r²SCAN run on TiTaNbW (F-43m) finished: Ti 3d partial density of states at the Fermi level per eV per Ti atom = 1.30, Ta 5d partial density of states at the Fermi level per eV per Ta atom = 0.84, Nb 4d partial density of states at the Fermi level per eV per Nb atom = 0.86, W 5d partial density of states at the Fermi level per eV per W atom = 0.61